Calculated properties

formula; space group; case; functional; remark; interaction energy of the pair (negative for attraction) [eV]
Cd4Zn3SeS6; C2; close pair; vdW-DF2; doubtful: it includes the strain energy of another functional's geometry; -0.015
Mo4Cr2S4AsSe7; #8; intermediate pair configuration; rVV10; doubtful: the cells may differ in a second way, such as a distortion that only some of them made, so their differences needn't come from the stated change; -0.681
CaSb7Te6; R3m; far pair; r2SCAN; -; 2.098
Ta6SbAs8P3; #1; small pair separation; r2SCAN; doubtful: the reference from which the result counts may be unsound; -0.051
Sc2Mo2Cr7Co; #6; two widely spaced dopants; AM05; doubtful: it includes the strain energy of another functional's geometry; -0.140
Sc11Ti2Cu13O26; #2; small pair separation; PBEsol; doubtful: the cells may differ in a second way, such as a distortion that only some of them made, so their differences needn't come from the stated change; -0.144
MnAl10Au2; C2/m; far pair; PET-OMat-S (machine-learned potential); -; -0.089
Na2ZrGe2SO6; #2; intermediate pair configuration; r2SCAN; -; -0.651
Hf7Nb12Mo2W7C21; P1; close pair; rev-vdW-DF2; doubtful: it includes the strain energy of another functional's geometry; 0.008
Nb8ReN9; #160; two widely spaced dopants; HSEsol; doubtful: it includes the strain energy of another functional's geometry; 1.009
Mn7FeAl8; #65; intermediate pair configuration; SOGGA11; doubtful: it includes the strain energy of another functional's geometry; 0.126
Cs6Na3Ir3O2Cl16; #1; intermediate pair configuration; PET-OMat-S (machine-learned potential); -; -0.033
ZrAl8B18; #12; small pair separation; optB88-vdW; doubtful: it includes the strain energy of another functional's geometry; -0.244
InGa7AsP7; #6; intermediate pair configuration; PBEsol+D3; doubtful: it includes the strain energy of another functional's geometry; 0.082
Zr2Sn4S5ClSe6; #8; two widely spaced dopants; LDA; -; 0.194
Mg9AlPd4Cu2; #1; small pair separation; HSE06; doubtful: it includes the strain energy of another functional's geometry; 0.055
Nb6CS7; #1; intermediate pair configuration; r2SCAN; doubtful; 0.124
Ba6Cu3Al2Ga19; #1; small pair separation; rev-vdW-DF2; doubtful: it includes the strain energy of another functional's geometry; 0.141
Ta7MoSi4; Imma; far pair; MS0; doubtful: it includes the strain energy of another functional's geometry; -0.019
Pt12HfIn7; #156; two widely spaced dopants; CHGNet 0.3.0 (machine-learned potential); -; -0.532
Hg13Bi2Se9Te6; #8; intermediate pair configuration; LDA; doubtful: it includes the strain energy of another functional's geometry; 0.148
CoPt3Ni2Al5Cd; C2/m; close pair; HSE06; "not the ground state; doubtful: it includes the strain energy of another functional's geometry"; -0.183
Zn8CdSe9; #1; two widely spaced dopants; Stillinger-Weber (force field); -; -0.011
Be2Cd5GaSe8; #1; small pair separation; BEEF-vdW; doubtful: it includes the strain energy of another functional's geometry; -0.427